Computed values

hybrid DFT (HSE06) gives magnesite (MgCO3) [R-3c] a computed energy gap of 7.18 eV.
r²SCAN+rVV10 gives Ag₂ReI₆ [#148] a magnetisation with non-collinear order allowed of 0.00 T and an energy of the FM state above the lowest magnetic order (collinear or noncollinear) of 39 meV per magnetic atom.
DFT (PBE) gives NaMoH₅ [#129] a density ρ of 3.73 g/cm^3, an atomisation energy per atom of 2.68 eV per atom and a total DOS at the Fermi energy of 0.34 per eV per atom.
hybrid DFT (HSE06) gives BaZnOTe [#63] a computed energy gap of 2.47 eV.
HSEsol predicts that Cs₂Ag₂BrCl₅ [#107] has a computed energy gap of 0.21 eV.
r²SCAN+rVV10 gives cubic perovskite AgMgF₃ a total magnetic moment per atom of 0.00 Bohr magnetons per atom.
r²SCAN+U gives K3U4O12 [P4mm] a total magnetic moment per atom of 0.00 Bohr magnetons per atom.
DFT (r2SCAN) gives Na₅Mn₂₄O₄₈ [#83] a highest magnetic moment on any atom of 2.98 μB, a magnetization of 0.00 T, an absolute spin polarisation at the Fermi level of 0.0 % and a magnetic energy difference ΔE = E_other − EFM (lowest-energy other order) of -32 meV per magnetic atom.
r²SCAN+rVV10 predicts that Fe₂Ga₃S₇ [#1] has a V/N of 20.9 Å^3/atom.
DFT (r2SCAN) gives LaHfSbO₆ [#188] a total magnetic moment per atom of 0.00 Bohr magnetons per atom.
r²SCAN+U predicts that CrSiO3 [Pnma] has a V/N of 11.0 Å^3/atom.
DFT (r2SCAN) gives Cs₂TlSbCl₆ [#225] a formation energy of -1.60 eV per atom.
PBEsol, harmonic predicts that La₃LuO₄Br₄ [#99] has a lowest Γ-point optical phonon frequency (PBEsol, negative if imaginary) of 42 1/cm, a highest zone-centre vibrational frequency in PBEsol neglecting LO–TO splitting of 551 1/cm, a lowest cell-doubling zone-boundary phonon frequency from PBEsol (imaginary frequencies given as negative) of 17 1/cm, a PBEsol frequency of the most unstable phonon mode (negative, or 0 if no mode is unstable) of 0 1/cm, an ω_max (PBEsol phonons) of 554 1/cm and an average phonon frequency (PBEsol) of 208 1/cm.
a fit to the RPA's screening (on r²SCAN's bands) predicts that SnSi₃S₈ [#1] has a screening parameter μ of 1.24 Å⁻¹.
DFT (PBE) gives Ta₅ZnB₄ [#83] a formation energy of -0.57 eV per atom.
r²SCAN+rVV10 gives MgBe₃S₄ [#121] a computed energy gap of 3.50 eV.
r²SCAN+rVV10 predicts that Co3Ni2Rh [P-62m] has a density ρ of 9.86 g/cm^3, an atomisation energy per atom of 5.12 eV per atom and a total DOS at the Fermi energy of 0.44 per eV per atom.
DFT (r2SCAN) predicts that Ca₂Co₃O₇ [#12] (remark: the magnetic order is undecided) has a magnetization of 0.00 T.
the learned potential PET-OMATPES, at its own relaxed structure and not DFT's predicts that Ba₂CoFeO₅ [#28] has a volume V after geometry optimisation with a machine-learned force field of 14.21 Å^3/atom, a MLFF-predicted E_form after MLFF relaxation of -2.142 eV per atom and a machine-learned force field energy above the hull of competing phases at MLFF-optimised geometries of 48 meV/atom.
DFT (PBE) predicts that NaHg₂O₂I [#180] has a density ρ of 7.03 g/cm^3, an E_compound − E_competing phases of -51 meV/atom and an atomisation energy per atom of 2.22 eV per atom.
r²SCAN+D3 gives K2PtBr6 [P21/c] a density ρ of 4.67 g/cm^3 and an E_compound − E_competing phases of -92 meV/atom. As measured, K2PtBr6 (Fm-3m) has a density of 4.54 g/cm³.
r²SCAN+rVV10 gives Sn₂TaO₂F₅ [#2] a V/N of 15.7 Å^3/atom.
DFT (r2SCAN) gives PtBe [#62] a formation energy of -0.60 eV per atom.
DFT (r2SCAN) gives Ba₃Mo₄O₁₃ [#139] a V/N of 13.4 Å^3/atom.